Computed values

An O atom (bonded to 2 In and 1 Zn; 3.94 Å from the defect) at an O vacancy (charge 0; the missing O was bonded to 3 In and 1 Zn; nearest metals In at 1.5 Å, In at 2.0 Å, Zn at 2.8 Å, In at 2.8 Å and In at 3.3 Å) in a-InGaZnO4 at a low density of 5.24 g/cm³ was studied in HSE06 on r²SCAN geometries (remark: such values missed their lab check; a learned potential made the glass), where its quadrupole coupling C_Q of ¹⁷O equals 4.49 MHz.